HISS run on an O vacancy near the interface of SiO2 on the polar faces of 4H-SiC (model 3), 0.8 Å into the amorphous SiO2 from interface 1, the Si face, (0001), of 4H-SiC against SiO2 (remark: one site in one model; one charge is only metastable; the carrier is trapped on other atoms nearby; the same calculation in HSE06 missed its lab check) finished: transition level above valence band of 4H-SiC (0/-1) = 3.98 eV
TASK run on interstitial H near the interface of Al2O3 on 4H-SiC(0001), 2.5 Å into the 4H-SiC from interface 2, the C face, (000-1), of 4H-SiC against Al2O3, bonded to 1 C + 1 Si at charge +1, bonded to 1 C at charge -1 (remark: one site in one model; a metastable level in HSE06; the same calculation in HSE06 missed its lab check) finished: transition level above valence band of 4H-SiC (+1/0) = 1.74 eV, transition level above valence band of 4H-SiC (0/-1) = 1.66 eV